InAlP2 in I-42d | rev-vdW-DF2 | mean atomic volume 23.1 Å³/atom